DFT results

With DD-PBE0 on HSE06 geometries, we obtain for La on Zr's site next to Sc on Zr's site in monoclinic ZrO2 (P21/c) (charge -1, spin 1/2, about C1 symmetry, nucleus: Zr with 7 O at 2.06 to 2.23 Å, 3.11 Å from the atom with the most spin) (remark: this charge is never the stable one; the isotropic part is numerically unsure by about 3 MHz; the isotropic part lacks core polarization) an isotropic ⁹¹Zr hyperfine coupling a of 4.99 MHz.
With DD-PBE0 on HSE06 geometries, we obtain for a Ti atom occupying a Hf lattice site complexed with a Ga atom occupying a Hf lattice site in HfZrO4 (Pc, No. 7) (polar orthorhombic phase, Hf and Zr in alternate (001) planes, charge 0, spin 1/2, about C1 symmetry, nucleus: Zr with 7 O at 2.03 to 2.29 Å, 3.53 Å from the atom with the most spin) (remark: hardly checked against measurements for such a metal; a lower, rearranged state exists; the isotropic part is numerically unsure by about 3 MHz; the isotropic part lacks core polarization) an isotropic ⁹¹Zr hyperfine coupling a of 4.71 MHz.